DFT results

[r2SCAN] Co5Ir (C2/m): DOS at E_F = 0.86 per eV per atom
[r2SCAN] MgHf3Mn2 (P4/mmm): DOS at E_F = 0.27 per eV per atom